Formula; Method; Remark; Energy of formation per atom [eV per atom]
amorphous Ge38Sb14Te32.2S15.8; r2SCAN+D3; a learned potential made the glass; -0.008
amorphous Si0.6La0.21Y0.19O1.8; DFT-r2SCAN; a learned potential made the glass; -3.266
amorphous Ge17Se83; r2SCAN+D3; a learned potential made the glass; -0.060
amorphous Ge0.31Sb0.21Te0.216Se0.264; r2SCAN+D3; a learned potential made the glass; -0.037
amorphous Si0.89Y0.11O1.945; DFT-r2SCAN; a learned potential made the glass; -2.995
amorphous Si0.88Al0.12O1.94; DFT-r2SCAN; a learned potential made the glass; -2.914
amorphous Si0.38Sr0.34La0.28O1.52; DFT-r2SCAN; a learned potential made the glass; -3.313
amorphous SiMgOxNy (Si:Mg = 85:15, O:N = 67:33); DFT-r2SCAN; a learned potential made the glass; -2.215
amorphous SiAlTaOxNy (Si:Al:Ta = 69:17:14, O:N = 67:33); DFT-r2SCAN; a learned potential made the glass; -2.222
amorphous Si0.7Mg0.25Y0.05O1.725; DFT-r2SCAN; a learned potential made the glass; -2.971
amorphous Al71Si29 oxide; DFT-r2SCAN; a learned potential made the glass; -3.044
amorphous Si0.84Al0.11Ti0.05O1.945; DFT-r2SCAN; a learned potential made the glass; -2.934
amorphous Si52Y25Sr23 oxynitride with 5% N; DFT-r2SCAN; a learned potential made the glass; -3.177
amorphous Al0.4Si0.33Sc0.27O1.665; DFT-r2SCAN; a learned potential made the glass; -3.187
amorphous Al0.75Mg0.19Si0.06O1.435; DFT-r2SCAN; a learned potential made the glass; -3.066
amorphous SiAlYMgOxNy (Si:Al:Y:Mg = 54:25:11:10, O:N = 94:6); DFT-r2SCAN; a learned potential made the glass; -2.931
amorphous Si61Al39 oxynitride with 28% N; DFT-r2SCAN; a learned potential made the glass; -2.384
amorphous SiTiAlOxNy (Si:Ti:Al = 86:8:6, O:N = 88:12); DFT-r2SCAN; a learned potential made the glass; -2.659
amorphous SiLaOxNy (Si:La = 51:49, O:N = 91:9); DFT-r2SCAN; a learned potential made the glass; -3.178
amorphous Ga0.15As0.05Te0.696Se0.104; r2SCAN+D3; a learned potential made the glass; -0.077
amorphous Ge0.16Se0.84; r2SCAN+D3; a learned potential made the glass; -0.047
amorphous Ga0.08Ge0.12Te0.8; r2SCAN+D3; a learned potential made the glass; 0.005
amorphous Ge31Si11Sb10S48; r2SCAN+D3; a learned potential made the glass; -0.265
amorphous AlSiOxNy (Al:Si = 54:46, O:N = 64:36); DFT-r2SCAN; a learned potential made the glass; -2.268
non-crystalline Si–La–O (29.6 at.% Si, 4.4 at.% La and 65.9 at.% O); DFT-r2SCAN; a learned potential made the glass; -3.018
amorphous Si0.61Ta0.18Al0.16Ti0.05O2.01; DFT-r2SCAN; a learned potential made the glass; -2.955
amorphous Si0.65Mg0.35O1.65; DFT-r2SCAN; a learned potential made the glass; -2.910
amorphous SiMgOxNy (Si:Mg = 85:15, O:N = 76:24); DFT-r2SCAN; a learned potential made the glass; -2.398
amorphous Sb13Ge12As6Se69; r2SCAN+D3; a learned potential made the glass; -0.132
amorphous Sr0.5Si0.38Ta0.12O1.56; DFT-r2SCAN; a learned potential made the glass; -3.164
amorphous Si0.49Ta0.41Ti0.1O2.205; DFT-r2SCAN; a learned potential made the glass; -2.952
amorphous SiAlYOxNy (Si:Al:Y = 64:31:5, O:N = 83:17); DFT-r2SCAN; a learned potential made the glass; -2.645